Computed values

Formula; System; Functional; Remark; Result
the aqueous cleavage of the Sc-N bond of ScCl2(H2O)-NHSc(OH)2(H2O) (a cluster model of ScN) by H3PO4; 3 further explicit waters, etchant at 1 mol/L, a path on which the metal first binds the new group; LC-ωPBE-D3(BJ)/SMD//B3LYP-D4; "this method missed its lab check; the change with temperature is unreliable; rough, as its top isn't a saddle; the metal has fewer neighbors than in many solids, so may react far more easily than its film; the metal may hold too few waters; ωB97M-V's barriers on metals are below measured ones; forms with a further bridge, which can be much lower, were left out"; "common logarithm of the transition-state theory (TST) rate per bond per second in 1 molar etchant at 80 °C 1.2; common logarithm of the transition-state theory (TST) rate per bond per second in 1 molar etchant at 160 °C 3.4"
aqueous-phase In–As bond scission in the InAs cluster model In(OH)2(H2O)-AsH2 by CH3COOH; 3 further explicit waters, etchant at 1 mol/L, a path on which the metal first binds the new group; ωB97M-V/C-PCM//B3LYP-D4; "this method missed its lab check; the metal has fewer neighbors than in many solids, so may react far more easily than its film; the metal may hold too few waters; ωB97M-V's barriers on metals are below measured ones"; common logarithm of the transition-state theory (TST) rate per bond per second in 1 molar etchant at 25 °C -8.4
reaction of Si(OH)3-OH with water, assisted by NH3, that cleaves its Si-O bond in aqueous solution; 3 further explicit waters, etchant at 1 mol/L, associative path; r2SCAN-D4/SMD//B3LYP-D4; "this method missed its lab check; the change with temperature is unreliable"; common logarithm of the transition-state theory (TST) rate per bond per second in 1 molar etchant at 80 °C 2.8
the aqueous cleavage of the Si-Br bond of Si(SiH3)3-Br (a cluster model of silicon after a halogen's etch) by H3PO4; 3 further explicit waters, etchant at 1 mol/L, associative path; PBE0-D3(BJ)/SMD//B3LYP-D4; "this method missed its lab check; the change with temperature is unreliable"; "common logarithm of the transition-state theory (TST) rate per bond per second in 1 molar etchant at 80 °C 6.8; common logarithm of the transition-state theory (TST) rate per bond per second in 1 molar etchant at 160 °C 6.1"